Simulation summary

Within DD-PBE0 on HSE06 geometries, the v_N–Si_B center in h-boron nitride (q = -1, S = 1/2, approximately C2 symmetry, experimental lattice) is found to have a N↑ − N↓ summed over all B atoms of 0.44 electrons, a N↑ − N↓ summed over all N atoms of 0.18 electrons and a N↑ − N↓ summed over all Si atoms of 0.38 electrons. The S_C–B_Si center in 4H-silicon carbide (4H, charge 0, S = 1/2, hexagonal C and Si sites, approx. Cs symmetry) was studied in r2SCAN on HSE06 geometries (remark: the cell is far too small for this state; sensitive to the k-mesh), where its N↑ − N↓ summed over all B atoms equals 0.00 electrons, its N↑ − N↓ summed over all C atoms equals 0.25 electrons, its N↑ − N↓ summed over all S atoms equals 0.02 electrons and its N↑ − N↓ summed over all Si atoms equals 0.73 electrons.